DFT results

## intermetallic SrPd (space group R-3m, No. 166)
r2SCAN+SOC results
remark: doubtful
mean carrier speed at the Fermi energy: 2.913 10⁵ m/s